DFT results

At the r2SCAN+U level, nickel rhodium fluoride (NiRhF6) [R-3] shows a mean Ni on-site force constant of 216 N/m, a mean Rh on-site force constant of 729 N/m and a mean F on-site force constant of 149 N/m.
At the r2SCAN meta-GGA level, Ca3Ru2O7 [Cmc21] shows a mean Ca on-site force constant of 121 N/m, a mean Ru on-site force constant of 443 N/m and a mean O on-site force constant of 162 N/m.
At the r2SCAN meta-GGA level, lanthanum vanadium germanide (LaVGe3) [P63/mmc] shows a mean La on-site force constant of 109 N/m, a mean V on-site force constant of 150 N/m and a mean Ge on-site force constant of 130 N/m.
According to r2SCAN meta-GGA, MnPdTiSe4 [Cm] has a mean Mn on-site force constant of 74 N/m, a mean Pd on-site force constant of 83 N/m, a mean Ti on-site force constant of 127 N/m and a mean Se on-site force constant of 102 N/m.
At the r2SCAN meta-GGA level, ScNi2Al [Fm-3m] shows a mean Sc on-site force constant of 172 N/m, a mean Ni on-site force constant of 82 N/m and a mean Al on-site force constant of 122 N/m.
At the r2SCAN meta-GGA level, LaErO3 [Pnma] shows a mean La on-site force constant of 182 N/m, a mean Er on-site force constant of 263 N/m and a mean O on-site force constant of 143 N/m.
According to r2SCAN meta-GGA, lithium copper tungsten oxide (Li2CuW2O8) [P-1] has a mean Li on-site force constant of 55 N/m, a mean Cu on-site force constant of 202 N/m, a mean W on-site force constant of 778 N/m and a mean O on-site force constant of 261 N/m.
At the r2SCAN meta-GGA level, dizinc stannate [Cmmm] shows a mean Zn on-site force constant of 181 N/m, a mean Sn on-site force constant of 400 N/m and a mean O on-site force constant of 217 N/m.
According to r2SCAN+U, barium yttrium chromium oxide (Ba2YCr3O7) [Pmmm] has a mean Ba on-site force constant of 114 N/m, a mean Y on-site force constant of 165 N/m, a mean Cr on-site force constant of 277 N/m and a mean O on-site force constant of 164 N/m.
According to r2SCAN meta-GGA, calcium lanthanum palladium oxide (CaLa2PdO6) [P21/c] has a mean Ca on-site force constant of 193 N/m, a mean La on-site force constant of 166 N/m, a mean Pd on-site force constant of 583 N/m and a mean O on-site force constant of 163 N/m.
At the r2SCAN+U level, CrWO3 [P21/c] shows a mean Cr on-site force constant of 302 N/m, a mean W on-site force constant of 393 N/m and a mean O on-site force constant of 212 N/m.
According to r2SCAN+U, BiCrSbO6 [P42nm] has a mean Bi on-site force constant of 284 N/m, a mean Cr on-site force constant of 296 N/m, a mean Sb on-site force constant of 473 N/m and a mean O on-site force constant of 191 N/m.
According to r2SCAN+U, Rb2NaMnO4 [P21/m] has a mean Rb on-site force constant of 39 N/m, a mean Na on-site force constant of 68 N/m, a mean Mn on-site force constant of 682 N/m and a mean O on-site force constant of 205 N/m.
According to r2SCAN+U, Sr3YCr2O8 [P1] has a mean Sr on-site force constant of 136 N/m, a mean Y on-site force constant of 178 N/m, a mean Cr on-site force constant of 387 N/m and a mean O on-site force constant of 172 N/m.
At the r2SCAN meta-GGA level, rubidium manganese hydride (Rb3MnH5) [I4/mcm] shows a mean Rb on-site force constant of 25 N/m, a mean Mn on-site force constant of 155 N/m and a mean H on-site force constant of 41 N/m.
At the r2SCAN+rVV10 level, IrSb3S6 [P21/m] shows a mean Ir on-site force constant of 303 N/m, a mean Sb on-site force constant of 123 N/m and a mean S on-site force constant of 129 N/m.